Calculated properties

compound, symmetry, case, functional, remark, result
the gas-phase dissociative electron attachment e⁻ + YCl3(SMe2) → YCl3⁻ + Me2S, -, -, CCSD(T)//ωB97X-D3(BJ), not checked against measurements, thermodynamic energy threshold E_thr at 0 K -0.27 eV
amorphous InGaZnO4 (cooled at 3 K/ps), -, "96 O atoms, defect-free, quenched sample 6", r²SCAN with semicore states, such values missed their lab check; a learned potential made the glass, mean absolute C_Q(¹⁷O) (all sites) 3.64 MHz; mean absolute ¹⁷O quadrupolar coupling constant C_Q over the 47 sites coordinated by 3 metal atoms 4.75 MHz; mean absolute ¹⁷O quadrupolar coupling constant C_Q over the 49 sites coordinated by 4 metal atoms 2.57 MHz
C on As's site with added H near the interface of Al2O3 on As-terminated In0.5Ga0.5As(001), -, "3.8 Å into the In0.5Ga0.5As from interface 1, the upper As-terminated (001) face of In0.5Ga0.5As against Al2O3", HISS, one site in one model; not checked against measurements, "binding energy of H relative to a free H atom (positive if bound), charge state -1 before and after binding 2.35 eV; energy gain upon attaching an isolated hydrogen atom with the electron chemical potential at the VBM of In0.5Ga0.5As 3.72 eV; hydrogen binding energy referenced to the isolated atom (Fermi energy at the center of the In0.5Ga0.5As bandgap, positive if favorable) 3.30 eV; H binding energy relative to the gas-phase atom (positive when bound, electron chemical potential at the In0.5Ga0.5As CBM) 2.88 eV"
HfZrO4, Pc, "Sc on Hf's site next to W on Hf's site, polar orthorhombic phase, Hf and Zr in alternate (001) planes, charge 0, spin 1/2, about C1 symmetry, nucleus: Hf with 7 O at 2.03 to 2.26 Å, 3.8 Å from the atom with the most spin", DD-PBE0 on HSE06 geometries, -, net unpaired spin inside the atomic Voronoi polyhedron 0.003 electrons
cadmium telluride (CdTe), -, "Cd-site vacancy paired with a Te-site vacancy, charge 0, atom: Te with 3 Cd at 2.77 to 2.79 Å, 2.5 Å from the defect", PBEsol ΔSCF on r²SCAN geometries, "such values missed their lab check, which had only other elements", ΔBE(Te 3d) vs. defect-free bulk -0.46 eV
Si(110) surface with each topmost Si atom bonded to one H atom, -, "etch step (*Si)(*SiH)2Si• + CHF3(g) → (*Si)(*SiH)2SiF + CHF2(g) (the dangling bond taking F from CHF3), 1.25 nm² cell", transition-state theory on r²SCAN+rVV10, this method missed its lab check on barriers; semilocal DFT tends to lower or remove radicals' barriers, "base-10 logarithm of the reaction rate in s⁻¹ per unoccupied site, starting from the gaseous reactant at 1 Torr and 25 °C -13.3; base-10 logarithm of the reaction rate in s⁻¹ per unoccupied site, starting from the gaseous reactant at 1 Torr and 250 °C -6.2; base-10 logarithm of the reaction rate in s⁻¹ per unoccupied site, starting from the gaseous reactant at 1 Torr and 600 °C -2.2; log10 k (k in s⁻¹, reaction from the adsorbed state, 25 °C) -5.5; log10 k (k in s⁻¹, reaction from the adsorbed state, 250 °C) 2.5"
Al(111) (clean surface), -, "ordered monolayer of the sulfonic acid C4H10O3S (R-SO3H → RSO3* + ½ H2, R = butyl), 4.15 molecules per nm², 2 per cell", r²SCAN+rVV10 on rev-vdW-DF2 geometries, not checked against measurements, work function of the bare surface 4.15 eV
zinc oxide (ZnO), -, "Zn-site In paired with an O-site vacancy, net spin 0 μB at charge +3 and 1 μB at charge +2, in a metastable form at charge +3", HISS, "one charge is never the lowest (negative U); the pair isn't bound at some charges; one vibration describes it poorly; from an extrapolated curve; such barriers missed their lab check, and real ones can be far lower", "classical activation energy for electron capture at charge +3, from the CC diagram 0.18 eV"
Co substituting for Al at the coincidence interface of Al3Sc(111) with Ti(0001), -, "substituting for Al 3.6 Å from the interface plane, one solute atom per 0.87 nm², matched at 1:4 surface cells, rotated by 0°, Ti strained by -1.6% and -1.6%", DFT (r2SCAN), "not checked against measurements; an idealized interface, with no sites tried inside the Ti", energy change on moving the solute from a substitutional site in bulk Al3Sc to the segregation site 0.15 eV
amorphous GaZnO_x (Ga/Zn = 2/1), -, "O atom (bonded to 2 Ga and 1 Zn at 1.80 to 1.99 Å) (the lower in coupling of 2 such), defect-free, quenched sample 3", LAK on r²SCAN geometries, such values missed their lab check; a learned potential made the glass, ¹⁷O quadrupolar coupling constant C_Q -4.72 MHz
shorted capacitor of tetragonal (P4mm) PbTiO3 (001) on SrO-ended SrRuO3(001) and under Pt(001), -, "17 cation planes thick, ending in TiO2, cubic perovskite SrRuO3 and fcc Pt strained to fit the film, abrupt single-domain model, polarized away from the top interface, reached by spontaneous reversal from the opposite polarity", PBEsol on r²SCAN+rVV10 geometries, "not checked against measurements; carriers spilled into the film in r2SCAN+rVV10, so barriers and fields reflect a pinned band edge, not the interface", "E⊥ in the film (normal to the film plane, negative if opposing P) -2.7 MV/cm"
"magnesium-doped ZrO2 in the polar Pca2_1 phase, Mg on 6.25% of cation sites with compensating V_O on 3.12% of O sites", -, "(111) film at 0% biaxial strain, one quasi-random Zr30Mg2O62 cell, uniform polarization reversal with the polar and spacer layers swapping roles", r²SCAN+rVV10, -, mean anion displacement relative to the cations 0.473 Å; mean effective charge of an anion over its switching displacement -1.98 e
"SiO2(101) (α-cristobalite, 4.9 single silanols/nm²)", -, "band of the Si-O stretch of OH bonded to Hf and Si (mixed with the torsion of OH bonded to Si; 2 modes per cell) at the reacting site before the step Hf-O-H* + Ti(OMe)4 → Hf-O-Ti(OMe)3* + MeOH (earlier: HfCl4 binds at O-H and loses Cl as HCl, then H2O replaces the grafted group's Cl with OH, releasing HCl (three times)), 1.6 nm² cell", DFT (PBEsol), -, average length of the bonds undergoing the stretching vibration 1.679 Å
gallium nitride (GaN), -, "Ga-site Mg paired with Ga-site Zn, charge 0, spin 1, about Cs symmetry, nucleus: Ga with 4 N at 1.94 to 1.95 Å, 4.91 Å from the atom with the most spin, mean of 2 alike", hybrid DFT (HSE06), "probably depends on the cell's size; the sign means little, as η is near 1", CQ(⁶⁹Ga) 1.84 MHz; η 0.93
TiN, Fm-3m, "cleavage through a sheet of interstitial C in the (100) plane, 2.79 C per nm² or 1 per 4 primitive cells of the plane, neutral cell, cut between atomic planes 2.12 Å apart, with Ti and N outermost on both sides", PBEsol on rescaled r²SCAN geometries, not checked against measurements, "change in unrelaxed cleavage energy per C atom with respect to the pristine crystal -1.70 eV; ideal cleavage strength (rigid separation, estimated at the opening where the r2SCAN stress peaks) 27.0 GPa; peak traction change Δσ_max/σ_max,0 relative to the pure crystal (estimated at the r²SCAN peak opening) -19.5 %"
"In-Ga-Zn oxide (amorphous, 1:1:4 metal atomic ratio)", -, "Zn atom (neighbours O at 1.90, 1.95, 2.02 and 2.41 Å; nearest metal Zn at 2.74 Å; 3.15 Å from the defect) at an O vacancy with one H 2.2 Å away (charge 0; as H on metal; the missing O was bonded to 4 Zn; the metals nearest to the vacant site are Zn at 1.5 Å, Zn at 2.3 Å, Zn at 2.9 Å, Zn at 3.1 Å and Zn at 3.2 Å)", DFT (r2SCAN), not checked against measurements; a learned potential made the glass; it may ionize in a larger cell; the isotropic part lacks core polarization; this form is never the stable one in HSE06, isotropic value of the ⁶⁷Zn hyperfine A tensor 32.4 MHz; principal value of A(⁶⁷Zn) with the smallest magnitude 28.1 MHz; ⁶⁷Zn HFC tensor principal value of intermediate magnitude 32.8 MHz; largest-magnitude principal component of the zinc-67 hyperfine interaction 36.1 MHz